Calculated properties

RPBE on rescaled r²SCAN geometries run on cubic AlSc (Pm-3m) (remark: not checked against measurements) finished: bulk Sharvin conductance per unit area in the [110] direction at 300 K = 0.388 ×10¹⁵ S/m²
RPBE on rescaled r²SCAN geometries run on cubic TaC (Fm-3m) (remark: not checked against measurements) finished: bulk Sharvin conductance per unit area in the [1-21] direction at 300 K = 1.09 ×10¹⁵ S/m²
PBEsol on rescaled r²SCAN geometries run on tetragonal Pt₂Si (I4/mmm) (remark: not checked against measurements) finished: bulk Sharvin conductance per unit area in the [11-1] direction at 300 K = 0.813 ×10¹⁵ S/m²
PBEsol + non-self-consistent spin-orbit coupling on rescaled r²SCAN geometries run on tetragonal ZrAl₃ (I4/mmm), D023 structure (remark: not checked against measurements) finished: bulk Sharvin conductance per unit area in the [010] direction at 300 K = 0.441 ×10¹⁵ S/m²
RPBE on rescaled r²SCAN geometries run on cubic AlNb₃ (Pm-3n) (remark: not checked against measurements) finished: bulk Sharvin conductance per unit area in the [1-21] direction at 300 K = 0.999 ×10¹⁵ S/m²
PBEsol on rescaled r²SCAN geometries run on trigonal Al₃Pt₂ (P-3m1) (remark: not checked against measurements) finished: bulk Sharvin conductance per unit area in the [01-1-1] direction at 300 K = 0.446 ×10¹⁵ S/m²